Calculated properties

[LDA] MgW (space group Cmmm), (001) in-plane biaxial strain of +1.5%: lowest zone-center optical phonon frequency (negative if imaginary) = 113.5 cm-1
[MACE-MPA-0 (machine-learned potential)] ordered ZnS₀.₂₅Se₀.₅Te₀.₂₅ (space group P3m1): lowest zone-center optical phonon frequency (negative if imaginary) = 22.14 cm-1
[PET-OMat-S (machine-learned potential)] AlSnTe2 (space group P4/mmm), on the lattice of InSnTe2: lowest zone-center optical phonon frequency (negative if imaginary) = -74.17 cm-1
[PET-OMat-S (machine-learned potential)] IrCu₃ (space group Cmmm): lowest zone-center optical phonon frequency (negative if imaginary) = -72.60 cm-1
[MACE-MPA-0+D3(BJ) (machine-learned potential)] Cu2O (space group Pn-3m): lowest zone-center optical phonon frequency (negative if imaginary) = 50.52 cm-1
[SevenNet-0 (machine-learned potential)] ordered Ge₀.₂₅Si₀.₇₅ (space group Imm2), +1.5% biaxial strain in (010), no Poisson relaxation: lowest zone-center optical phonon frequency (negative if imaginary) = 94.21 cm-1
[GFN1-xTB (tight binding)] ordered Sn₀.₁Si₀.₄Ge₀.₅ (space group Cm): lowest zone-center optical phonon frequency (negative if imaginary) = 46.01 cm-1
[optB88-vdW] RuSi2 (space group Fm-3m), on the lattice of CoSi2: lowest zone-center optical phonon frequency (negative if imaginary) = 368.3 cm-1
[GGA-PBE] GeSiO4 (space group F-43m): lowest zone-center optical phonon frequency (negative if imaginary) = -129.8 cm-1, orientationally averaged electronic relative permittivity εr,∞ = 2.178, n∞ (orientational average) = 1.476, double refraction (ne − no) = 0.000
[PET-OMat-S (machine-learned potential)] hexagonal La₂O₂S, (112̄0) in-plane biaxial strain of +2.4%: lowest zone-center optical phonon frequency (negative if imaginary) = 90.98 cm-1
[revTPSS] rock-salt ScN (space group Fm-3m), +2% biaxial strain in the (001) plane: lowest zone-center optical phonon frequency (negative if imaginary) = 260.9 cm-1
[MACE-MPA-0 (machine-learned potential)] In₂CO (space group P6̄m2): lowest zone-center optical phonon frequency (negative if imaginary) = -84.44 cm-1
[PET-MAD-S 1.6+D3(BJ) (machine-learned potential)] GeSSe (space group P3m1): lowest zone-center optical phonon frequency (negative if imaginary) = 138.2 cm-1
[GGA-PBE] SnSiO4 (space group F-43m): lowest zone-center optical phonon frequency (negative if imaginary) = -120.9 cm-1, orientationally averaged electronic relative permittivity εr,∞ = 2.247, n∞ (orientational average) = 1.499, double refraction (ne − no) = 0.000
[GGA-PBE] Cs₂S (space group Fm3̄m): lowest zone-center optical phonon frequency (negative if imaginary) = 59.46 cm-1, orientationally averaged electronic relative permittivity εr,∞ = 3.462
[PBE+D3(BJ)] ordered In₀.₅Ga₀.₅S₀.₅Se₀.₅ (space group P6̄m2), -1% [0001] uniaxial strain: lowest zone-center optical phonon frequency (negative if imaginary) = 20.50 cm-1
[GGA-PBEsol] ordered Sn₀.₂₅Si₀.₇₅O₂ (space group Immm) (remark: doubtful): lowest zone-center optical phonon frequency (negative if imaginary) = 121.4 cm-1
[GGA-PBE] LiBaAs (space group P6̄m2): lowest zone-center optical phonon frequency (negative if imaginary) = 76.10 cm-1
[Stillinger-Weber (force field)] CdZnSe2 (space group R3m), +1% biaxial strain in the (0001) plane: lowest zone-center optical phonon frequency (negative if imaginary) = 72.72 cm-1
[SevenNet-l3i5 (machine-learned potential)] SnZn₃O₄ (space group C2/m): lowest zone-center optical phonon frequency (negative if imaginary) = -88.78 cm-1
[GGA-PBE] ZrO₂ (space group P4₂/nmc): lowest zone-center optical phonon frequency (negative if imaginary) = 73.14 cm-1, orientationally averaged electronic relative permittivity εr,∞ = 5.486 [experimental value: electronic permittivity 4.9 (tetragonal, orientation average)]
[MACE-MPA-0+D3(BJ) (machine-learned potential)] hexagonal-diamond Ge, (101̄0) in-plane biaxial strain of -1.6%: lowest zone-center optical phonon frequency (negative if imaginary) = 70.98 cm-1
[r²SCAN] L21 MnRh₂Ge: lowest zone-center optical phonon frequency (negative if imaginary) = 180.8 cm-1
[PBE+D3(BJ)] L-SbOF: lowest zone-center optical phonon frequency (negative if imaginary) = 38.99 cm-1, orientationally averaged electronic relative permittivity εr,∞ = 4.179, n∞ (orientational average) = 2.044